DFT results

## Sr2CrN3 (P-1), (001) surface, 12.1 Å film
HSE results
surface energy: 0.88 J/m²

## TiBaS₄(001) surface (C2/c), 13.9 Å thin film
PET-MAD-S 1.6 (machine-learned potential) results
surface energy: 0.31 J/m²